First-principles data

1. A15 Nb3Al (Pm-3n), (111) surface, ending in half a plane of Al over 3 Nb: DFT (r2SCAN) surface energy 2.2 J/m^2